Simulation summary

1. ordered As₂Te₁.₅Se₁.₅ (space group R3m): AMSET without the carriers' screening of phonons (r²SCAN's bands fitted to HSE06's, with spin-orbit coupling) peak power factor with holes at 600 K by AMSET along the best axis 21.3 μW/(cm K²), conductivity with 10¹⁹ holes per cm³ at 600 K by AMSET 25 S/cm, mobility with 10¹⁹ holes per cm³ at 600 K by AMSET 15 cm²/(V s)